TiGeO<sub>4</sub> (I-4m2) by r2SCAN → shear modulus (Hill average) 78.67 GPa, Young's modulus (Hill average) 209.1 GPa, highest zone-centre vibration of the computed cell 833.6 cm⁻¹, energy of mixing from TiO2 and GeO2 in the I41/amd structure 14.78 meV/atom, Poisson's ratio (Hill average) 0.329, longitudinal speed of sound in a polycrystal 8.170 km/s
SiTe (F-43m) by r²SCAN+rVV10 → density of states within about 0.2 eV of the Fermi level 0.451 states/eV per atom, mean Fermi velocity 5.331 10⁵ m/s, energy relative to the Cmc21 structure 717.4 meV/atom
ScInN<sub>2</sub> (Pmma) by rev-vdW-DF2 → formation energy -0.91 eV/atom
RhNiCu<sub>2</sub> (Pmm2) by r²SCAN-L → density of states within about 0.4 eV of the Fermi level 0.970 states/eV per atom, spin polarisation near the Fermi level -27.69 %, largest spin moment on one atom 0.610 μB
LiSnF<sub>3</sub> (R3m), fixed LiGeF<sub>3</sub> cell by HSE06 → calculated band gap 4.82 eV
Bi<sub>2</sub>O<sub>2</sub>Se (I4/mmm) by SevenNet-0 (machine-learned potential) → lowest optical phonon at the zone centre (negative if imaginary) 22.11 cm⁻¹
Sn<sub>3</sub>GeO<sub>8</sub> (Immm) by HSE06 → calculated band gap 2.87 eV
Rb<sub>2</sub>YScSe<sub>2</sub>S<sub>2</sub> (P2/m) by vdW-DF2 → volume 29.3 Å³/atom
NbSeS (Pm) by PET-MAD-S 1.6 (machine-learned potential) (remark: doubtful: it includes the strain energy of another functional's geometry) → energy of mixing from NbSe2 and NbS2 in the R3m structure -3.053 meV/atom
HgHfCl<sub>6</sub> (R-3), +1.5% strain applied along the [0001] axis by r2SCAN (remark: without LO-TO splitting) → highest zone-center phonon 338 cm-1
Mn<sub>2</sub>GeS<sub>4</sub> (I-42m) by PBEsol (remark: without LO-TO splitting) → highest zone-center phonon 359 cm-1
Sr<sub>4</sub>N<sub>2</sub>HCl (R-3m) by PET-MAD-S 1.6 (machine-learned potential) → bulk modulus 46 GPa
KRhF6 (R-3), at 15 GPa by WC → density of states within about 0.2 eV of the Fermi level 0.648 states/eV per atom, spin polarisation near the Fermi level -99.44 %, largest spin moment on one atom 1.148 μB
BaSrSn (F-43m) by PBEsol → shear modulus (Hill average) 11.88 GPa, Young's modulus (Hill average) 30.63 GPa, elastic constant C11 46.39 GPa, elastic constant C12 13.04 GPa, elastic constant C44 9.45 GPa
V<sub>5</sub>Ge (Cmmm) by PBEsol → bulk modulus 198 GPa
MgLaAl2 (P4/mmm) by r2SCAN → density of states within about 0.2 eV of the Fermi level 0.385 states/eV per atom
AuI (P-3m1) by PBEsol+D3(BJ) (remark: without LO-TO splitting) → highest zone-center phonon 129 cm-1
MgIr2Sn2 (P-3m1), +0.75% biaxial strain in the (11-20) plane by HSE06 → lowest optical phonon at the zone centre (negative if imaginary) 79.92 cm⁻¹
Ti<sub>3</sub>Pt<sub>4</sub> (I4/mmm), +0.8% strain applied along the [100] axis by PET-MAD-S 1.6 (machine-learned potential) → lowest optical phonon at the zone centre (negative if imaginary) 56.71 cm⁻¹
GeSi7 (P-4m2), +1.5% biaxial strain in the (001) plane by r2SCAN → lowest optical phonon at the zone centre (negative if imaginary) 109.5 cm⁻¹, mean lattice thermal conductivity at 300 K 68.09 W/(m K), lattice thermal conductivity across the c axis at 300 K 78.40 W/(m K), lattice thermal conductivity along the c axis at 300 K 47.47 W/(m K), mean lattice thermal conductivity at 300 K with a single isotope of each element 75.51 W/(m K)
MgIn<sub>2</sub>SnO<sub>6</sub> (P-3m1) by LDA (remark: doubtful: it includes the strain energy of another functional's geometry) → formation energy -1.93 eV/atom
ZrAuAg<sub>2</sub> (I4/mmm) by HISS → calculated band gap 0.00 eV
Cd2HfO4 (C2/m), +2.25% biaxial strain in the (001) plane, other dimensions held by LDA → energy relative to the unstrained cell 8.997 meV/atom, mean in-plane stress, positive in tension 5.037 GPa
Sn<sub>3</sub>P<sub>4</sub> (P-43m) by HSE06 → calculated smallest direct gap 1.539 eV